First-principles data

the Σ25 (534)[11-2] symmetric tilt grain boundary in bcc Mo by PBEsol (remark: the same calculation in r2SCAN missed its lab check) → specific grain boundary energy 1.875 J/m2
asymmetric 50.1° grain boundary (2 -3 0)/(-2 8 -7) (Σ39) in fcc Cu by RPBE (remark: not checked against measurements; a lower structure may exist) → interfacial energy of the grain boundary 0.77 J/m2
the asymmetric 44.4° grain boundary (1 -11 5)/(-1 -1 1) (Σ21) in fcc Ir by PBEsol (remark: not checked against measurements) → interfacial energy of the grain boundary 1.91 J/m2